At the r2SCAN+rVV10//rev-vdW-DF2 level, the reaction Ru(tmm)(CO)3* → Ru(CO)3* + tmm* on Ru(0001) precovered with 10.1 H per nm² (1.59 nm² cell, tmm: trimethylenemethane) (remark: the same calculation in rev-vdW-DF2 missed its lab check on clean surfaces' barriers; the search may have missed a lower arrangement of the layer; DFT didn't follow the whole path; the clean surface's value is doubtful) shows an energy of the transition state less that on the clean surface, both relative to the gas of 0.79 eV.